First-principles data

crystal	case	method	remark	result
(101) face of alpha-cristobalite SiO₂ carrying 4.9 hydroxyls per square nanometre as single silanols	C atom (in CH3O3S; bonded to 3 H and S) of the adsorbed product of the step OH* + MeSO3H → O3SMe* + H2O, at a coverage of 0.61/nm²	HSE06 ΔSCF on r2SCAN+rVV10 geometries	not checked against measurements; the product may have lower forms	C 1s XPS chemical shift vs. gas-phase CH3SO3H (C bonded to 3 H and S) -0.35 eV
amorphous Al₂O₃ with 7.2 OH groups/nm²	C atom (bonded to 3 H and C) of intact adsorbed MeCHO, at a coverage of 0.90/nm²	HSE06 ΔSCF on r2SCAN+rVV10 geometries	not checked against measurements; one small patch, and a learned potential made the glass; the surface is metastable, as it has a lower form; at best metastable, as a reacted form is lower; less sure, as electrons probably drifted into a level that the hole pulls down	core-level C 1s binding-energy shift (relative to C bonded to 3 H and C in gaseous MeCHO) 0.13 eV
bare Rh(111)	C atom (in CH3Zn; bonded to 3 H and Zn) of reacted ZnMe2 (split into CH3Zn (on Rh) and CH3 (on Rh)), coverage 1.01 per nm²	r2SCAN ΔSCF on r2SCAN+rVV10 geometries	not checked against measurements; other products may be lower; a charge-transfer final state, so the main line may lie higher	core-level C 1s binding-energy shift (relative to C bonded to 3 H and Zn in gaseous ZnMe2, after adding the adsorbate-free surface's work function) -1.62 eV; final-state (screening) part of the C 1s shift (relative to C bonded to 3 H and Zn in gaseous ZnMe2, after adding the adsorbate-free surface's work function) -2.24 eV
(2×2)-O/Ru(0001) (0.25 ML, hcp hollow)	C atom (bonded to 3 H and C; one of 3 alike) of intact adsorbed NEt3, at a coverage of 0.99/nm²	PBEsol ΔSCF on r2SCAN+rVV10 geometries	not checked against measurements; the hole is probably overscreened in this small cell	core-level C 1s binding-energy shift (relative to C bonded to 3 H and C in gaseous NEt3, after adding the adsorbate-free surface's work function) -0.13 eV
clean (111) surface of copper	C atom (bonded to 2 H and 2 C; one of 2 alike) of intact adsorbed BuNH2, at a coverage of 1.14/nm²	RPBE ΔSCF on r2SCAN+rVV10 geometries	not checked against measurements; the hole is probably overscreened in this small cell	core-level C 1s binding-energy shift (relative to C bonded to 2 H and 2 C in gaseous BuNH2, 1.52 and 1.52 Å from its heavy neighbours, after adding the adsorbate-free surface's work function) -0.76 eV
Ir(111), with a quarter layer of O in fcc hollows (2×2)	C atom (bonded to H, O and 2 C) of intact adsorbed AlMe2(OiPr), coverage 0.98 per nm²	PBEsol ΔSCF on r2SCAN+rVV10 geometries	not checked against measurements; at best metastable, as a reacted form is lower	core-level C 1s binding-energy shift (relative to C bonded to H, O and 2 C in gaseous AlMe2(OiPr), after adding the adsorbate-free surface's work function) -0.94 eV
bare Mo(110)	C atom (bonded to 3 H and C) of intact adsorbed butanal, coverage 0.89 per nm²	r2SCAN ΔSCF on r2SCAN+rVV10 geometries	not checked against measurements; the hole is probably overscreened in this small cell	core-level C 1s binding-energy shift (relative to C bonded to 3 H and C in gaseous butanal, after adding the adsorbate-free surface's work function) -1.06 eV; final-state (screening) part of the C 1s shift (relative to C bonded to 3 H and C in gaseous butanal, after adding the adsorbate-free surface's work function) -1.72 eV
clean (110) surface of tungsten	C atom (in C8H10O2Ru; bonded to 2 H, C and Ru; one of 2 alike) of reacted tricarbonyl(2,3-dimethylbutadiene)ruthenium (split into C8H10O2Ru (on W) and CO (on W)), at a coverage of 0.88/nm²	r2SCAN ΔSCF on r2SCAN+rVV10 geometries	not checked against measurements; other products may be lower; a charge-transfer final state, so the main line may lie higher	core-level C 1s binding-energy shift (relative to C bonded to 2 H, C and Ru in gaseous Ru(dmbd)(CO)3, after adding the adsorbate-free surface's work function) -1.20 eV; final-state (screening) part of the C 1s shift (relative to C bonded to 2 H, C and Ru in gaseous Ru(dmbd)(CO)3, after adding the adsorbate-free surface's work function) -1.96 eV
Si(100)-(2×1), with one H on each dimer atom	C atom (in C12H30HfN3; bonded to 2 H, N and C; one of 6 alike) of the adsorbed product of the step Si-H* + Hf(NEt2)4 → Si-Hf(NEt2)3* + HNEt2, coverage 0.85 per nm²	r2SCAN ΔSCF on r2SCAN+rVV10 geometries	not checked against measurements; the product may have lower forms	core-level C 1s binding-energy shift (relative to C bonded to 2 H, N and C in gaseous Hf(NEt2)4) 0.17 eV; initial-state part of the C 1s shift (relative to C bonded to 2 H, N and C in gaseous Hf(NEt2)4) 1.03 eV; final-state (screening) part of the C 1s shift (relative to C bonded to 2 H, N and C in gaseous Hf(NEt2)4) -0.86 eV
m-hafnium oxide	C–N defect pair (C_O–N_O), charge +3, on the O site with 3 Hf at 2.04 to 2.14 Å, atom: C with 1 N at 1.18 Å and 2 Hf at 2.41 to 2.47 Å, part of the defect	HSE06 ΔSCF on r2SCAN geometries	such values missed their lab check	ΔE_B(C 1s) relative to C_i (q = +4) -4.58 eV
amorphous Si3N4 with 4.3 NH2 and 4.3 NH per nm²	C atom (in C2F3O2; bonded to 3 F and C) of reacted CF3COOH (split into C2F3O2 (on Si) and H (on N)), coverage 0.86 per nm²	PBEsol ΔSCF on r2SCAN+rVV10 geometries	not checked against measurements; one small patch, and a learned potential made the glass; the surface is metastable, as it has a lower form; other products may be lower; less sure, as electrons probably drifted into a level that the hole pulls down	C 1s core-electron binding energy shift (ΔCEBE) relative to C bound to 3 F and C in an isolated CF₃COOH molecule -1.98 eV
hydroxylated (0001) slab of hexagonal La₂O₃ (OH coverage: 10.0 nm⁻²)	C atom (in C6H18HfN3; bonded to 3 H and N; one of 6 alike) of the adsorbed product of the step O-H* + Hf(NMe2)4 → O-Hf(NMe2)3* + HNMe2, at a coverage of 0.83/nm²	PBEsol ΔSCF on r2SCAN+rVV10 geometries	not checked against measurements; one of several forms of this termination; the surface is metastable, as it has a lower form; the product may have lower forms; a little less sure, as it converged slowly	shift of the carbon 1s binding energy from that of carbon bonded to 3 H and one N in tetrakis(dimethylamino)hafnium vapour -2.10 eV
amorphous InGaZnO₄ with 6.9 OH groups/nm²	C atom (in CH3Al; bonded to 3 H and Al) of the adsorbed product of the step O-H* + O-AlMe2* → (O)2AlMe* + CH4 (earlier: AlMe3 monomer binds at O-H and loses Me as CH4), at a coverage of 0.86/nm²	r2SCAN ΔSCF on r2SCAN+rVV10 geometries	not checked against measurements; one small patch, and a learned potential made the glass; the surface is metastable, as it has a lower form; the product may have lower forms	C 1s BE shift from the vapor-phase AlMe3 value for C with bonds to 3 H and Al -1.59 eV; C 1s BE shift (initial-state only, vs. C bound to 3 H and Al in Me3Al gas) -0.57 eV; final-state (screening) part of the C 1s shift (relative to C bonded to 3 H and Al in gaseous AlMe3) -1.02 eV
Si₀.₅Ge₀.₅(100) with every Si–Ge dimer saturated by OH (on Si) and H (on Ge), adjacent dimers in a row oppositely oriented	C atom (in C2H4O2; bonded to 3 H and C) of reacted acetic acid (inserted into a surface Ge-Si bond), at a coverage of 0.82/nm²	HSE06 ΔSCF on r2SCAN+rVV10 geometries	not checked against measurements; one random arrangement of the alloy; other products may be lower	C 1s core-electron binding energy shift (ΔCEBE) relative to C bound to 3 H and C in an isolated AcOH molecule -2.20 eV